Simulation summary

Calculations on Zn3SSe2 (I-4m2) (-3% uniaxial strain along [001]) with DFT-PBE (remark: without LO-TO splitting) yield a highest optical phonon frequency at Γ of 290 1/cm.
Calculations on Cd7ZnSe8 (P3m1) with PBE+D3(BJ) (remark: doubtful: it includes the strain energy of another functional's geometry) yield a formation energy of -0.58 eV per atom.
With GW (G0W0 from PBE), we obtain for HfSiN₂O (P2₁) a calculated minimum direct band gap of 4.962 eV.
With DFT (r2SCAN), we obtain for a freestanding sheet of Co₂Cl₃Br₃ a lowest q = 0 optical phonon frequency ν_opt (minus sign if imaginary) of 94.06 1/cm.